According to r2SCAN+D3(BJ), GaAlSe2 [P-6m2, #187] has a bulk modulus of 31 GPa.